r²SCAN gives polar orthorhombic ZrO<sub>2</sub> (space group 29) with a cation-site Sn fraction of 6.25% (uniform switching with polar-spacer interchange, (111) film, ε<sub>biax</sub> = -2%, one quasirandom Zr<sub>30</sub>Sn<sub>2</sub>O<sub>64</sub> cell) (remark: the same calculation in r2SCAN+rVV10 missed its lab check; real films switch at far lower fields) an intrinsic coercive field from the maximum slope of the switching path, forward of 7.6 MV/cm and an ideal coercive field from the steepest point of the switching energy profile, backward of 7.6 MV/cm.
DFT-LDA predicts that Pca2₁ ZrO<sub>2</sub> with Sc on 6.25% and V on 6.25% of the cation sites (stress-free cell, one SQS of composition Zr<sub>28</sub>Sc<sub>2</sub>V<sub>2</sub>O<sub>64</sub>, uniform +P to -P reversal, polar ↔ spacer layers) (remark: the same calculation in r2SCAN+rVV10 missed its lab check; real films switch at far lower fields) has an intrinsic coercive field from the maximum slope of the switching path, forward of 7.2 MV/cm and an ideal coercive field from the steepest point of the switching energy profile, backward of 7.2 MV/cm.
r²SCAN gives Pca2₁ HfO<sub>2</sub> with Sc on 3.12% and P on 3.12% of the cation sites (fully relaxed, one Hf<sub>30</sub>ScPO<sub>64</sub> SQS, uniform switching through the tetragonal P4_2/nmc structure) (remark: the same calculation in r2SCAN+rVV10 missed its lab check; the tetragonal structure is distorted; real films switch at far lower fields) an intrinsic coercive field from the maximum slope of the switching path, forward of 52.5 MV/cm and an ideal coercive field from the steepest point of the switching energy profile, backward of 32.4 MV/cm.
r²SCAN predicts that wz-AlN:Ca,Zr with 8.33% Ca and 8.33% Zr as percentages of all cation sites ((0001) film, +2% biaxial strain, Al<sub>40</sub>Ca<sub>4</sub>Zr<sub>4</sub>N<sub>48</sub> SQS cell, homogeneous polarization switching via the h-BN-like structure) (remark: the same calculation in r2SCAN+rVV10 missed its lab check; real films switch at far lower fields) has an intrinsic coercive field from the maximum slope of the switching path, forward of 23.9 MV/cm and an ideal coercive field from the steepest point of the switching energy profile, backward of 23.1 MV/cm.
r2SCAN+rVV10 predicts that wz-AlN:Mg,V with 25% Mg and 12.5% V as percentages of all cation sites (zero stress, one Al<sub>30</sub>Mg<sub>12</sub>V<sub>6</sub>N<sub>48</sub> SQS supercell, coherent switching path through the planar layered-hexagonal structure) (remark: this method missed its lab check; real films switch at far lower fields) has an intrinsic coercive field from the maximum slope of the switching path, forward of 15.5 MV/cm and an ideal coercive field from the steepest point of the switching energy profile, backward of 15.3 MV/cm.
r2SCAN+rVV10 gives polar orthorhombic (Pca21) HfO2 with uncompensated vacancies on 1.56% of the O sites ((001) film at 0% biaxial strain, Hf32O63 cell, uniform polarization reversal with the polar and spacer layers swapping roles) (remark: this method missed its lab check; real films switch at far lower fields) an intrinsic coercive field from the maximum slope of the switching path, forward of 19.4 MV/cm and an ideal coercive field from the steepest point of the switching energy profile, backward of 17.2 MV/cm.
GGA-PBEsol predicts that P-doped wurtzite AlN (8.33% anion substitution) (σ = 0, Al<sub>48</sub>P<sub>4</sub>N<sub>44</sub> cell, uniform +P → layered hexagonal → −P switching) (remark: the same calculation in r2SCAN+rVV10 missed its lab check; real films switch at far lower fields) has an intrinsic coercive field from the maximum slope of the switching path, forward of 36.7 MV/cm and an ideal coercive field from the steepest point of the switching energy profile, backward of 36.7 MV/cm.
DFT-LDA predicts that As-doped wurtzite Al<sub>0.75</sub>Sc<sub>0.25</sub>N (4.17% anion substitution) (zero stress, one Al<sub>36</sub>Sc<sub>12</sub>N<sub>46</sub>As<sub>2</sub> SQS supercell, coherent switching path through the planar layered-hexagonal structure) (remark: the same calculation in r2SCAN+rVV10 missed its lab check; real films switch at far lower fields) has an intrinsic coercive field from the maximum slope of the switching path, forward of 19.2 MV/cm and an ideal coercive field from the steepest point of the switching energy profile, backward of 16.9 MV/cm.